DFT results

r2SCAN predicts that CsRb(SCN)2 (space group P1) has a Debye average elastic wave velocity (vm) of 1.48 km/s, a max. P-wave velocity VP over all directions of 3.87 km/s, a slowest speed of sound in any crystal direction of 0.80 km/s, an acoustic impedance Z (polycrystal) of 7.0 MRayl and an amorphous limit of the lattice thermal conductivity at 300 K from the Cahill model of 0.34 W/m-K.
r2SCAN gives hexagonal YPtGa intermetallic (space group No. 189) a G of 29 GPa and a Young's modulus (Y) of 81 GPa.
r2SCAN predicts that tetragonal PuVO4 (plutonium vanadium oxide) (space group No. 141) has a maximum local magnetic moment of 4.34 μ_B, a magnetization of 0.00 T and an energy advantage of parallel spin alignment over the best alternative arrangement of -10 meV per magnetic atom.
r2SCAN gives KVMoO6 (space group Cm) a theoretical minimum direct energy gap of 3.20 eV.
r2SCAN+rVV10 gives Tl2CdHfSe4 (space group I-42m) a theoretical VBM–CBM gap of 1.5 eV.
r2SCAN gives triclinic NaLi3CrO5 (sodium lithium chromium oxide) (space group No. 2) a volumetric mass density of 3.11 g/cc, an energy above the convex hull of competing phases of 77 meV per atom and a cohesive energy of the solid of 4.34 eV atom⁻¹.
r2SCAN+U predicts that tetragonal BeCoSiO4 (space group No. 82) has a theoretical VBM–CBM gap of 3.8 eV.
r2SCAN gives rhombohedral KGdS2 (potassium gadolinium sulfide) (space group No. 166) a maximum local magnetic moment of 6.97 μ_B, a magnetization of 0.00 T and an energy advantage of parallel spin alignment over the best alternative arrangement of -2 meV per magnetic atom.
PBE gives LiRh6Ga (space group Cmmm) a volumetric mass density of 10.46 g/cc, an energy above the convex hull of competing phases of 50 meV per atom, a cohesive energy of the solid of 5.03 eV atom⁻¹ and a N(EF) of 0.67 per eV per atom.
r2SCAN predicts that Ag2MnGaTe4 (space group Pmn21) has a theoretical VBM–CBM gap of 0.0 eV.
r2SCAN gives KMn4As3 (space group P4/mmm) a volumetric mass density of 4.56 g/cc, an energy above the convex hull of competing phases of -43 meV per atom and a cohesive energy of the solid of 3.36 eV atom⁻¹.
HSE06 predicts that monoclinic AgAs2O6 (space group No. 12) has an E_f of -0.9 eV atom⁻¹.